First-principles data

single tin solute atom on a substitutional site 4.3 Å below the (111) surface of rhodium | RPBE on rescaled rev-vdW-DF2 geometries (remark: the same calculation in rev-vdW-DF2 missed its lab check on pure metals) | formation energy of substitutional Sn on the Rh site (relative to bulk solid α-Sn and Rh): -0.40 eV
(112) slab of tetragonal MoSi2 with one Ru atom substituted at the Mo site 3.1 Å below its Si-terminated surface | RPBE on rescaled rev-vdW-DF2 geometries (remark: the same calculation in rev-vdW-DF2 missed its lab check on pure metals) | substitutional energy of Ru at the Mo site (μ_Ru and μ_Mo from the pure solids): -0.10 eV | E_seg (vs. equivalent site 5.0 Å deep, negative when this site is preferred): -0.14 eV
Si/Ti-terminated (131) surface of C54-structured TiSi2 containing one As-on-Si point defect at a depth of 2.8 Å, axes a < b < c | r2SCAN+rVV10 on rescaled rev-vdW-DF2 geometries (remark: the same calculation in rev-vdW-DF2 missed its lab check on pure metals) | E_form(As_Si) with respect to AsH3(g) − 3/2 H2(g) and solid Si: -0.65 eV | E_seg (vs. equivalent site 4.6 Å deep, negative when this site is preferred): 0.08 eV
titanium replacing one host atom in the outermost plane of the molybdenum (110) surface | rev-vdW-DF2 (remark: this method missed its lab check on pure metals) | substitutional energy of Ti at the Mo site (μ_Ti and μ_Mo from the pure solids): -1.01 eV | E_seg (vs. equivalent site 4.4 Å deep, negative when this site is preferred): -0.09 eV
NiSi(111) slab with one Pd atom substituted at the Ni site 0.5 Å below its Ni/Si-terminated surface, axes b < a < c | BEEF-vdW on rescaled rev-vdW-DF2 geometries (remark: the same calculation in rev-vdW-DF2 missed its lab check on pure metals) | substitution energy of Pd for Ni relative to solid Pd and ferromagnetic bulk Ni: -0.10 eV | E_seg (vs. equivalent site 4.0 Å deep, negative when this site is preferred): -0.43 eV